We ran r2SCAN ΔSCF on r2SCAN+rVV10 geometries on a surface Ti atom (bonded to 5 N, and to C of the adsorbate; 0.1 Å above the adsorbate-free surface's top heavy atom) beside the adsorbed product of the step AlEt3 → AlEt2* + Et* on pristine TiN(100) (θ = 0.86 nm⁻²) (remark: its lab check passed, but had no case like this; its calibration, in a metal, may not carry over; the product may have lower forms) and found that its core-level Ti 2p3/2 binding energy (from the Fermi level, calibrated to one measured line) is 455.08 eV. When a surface Ti atom (bonded to 5 O, and to Cl of the adsorbate; 0.7 Å below the adsorbate-free surface's top heavy atom; one of 2 alike) beside intact adsorbed TaCl5 on clean anatase TiO₂(101) (θ = 0.86 nm⁻²) is calculated with HSE06 ΔSCF on r2SCAN+rVV10 geometries (remark: its lab check passed, but had no case like this; its calibration, in a metal, may not carry over; less sure, as electrons probably drifted into a level that the hole pulls down; less sure for a transition metal in a compound), the core-level Ti 2p3/2 binding energy (from the vacuum level of the adsorbate-free surface, calibrated to one measured line) is 463.57 eV.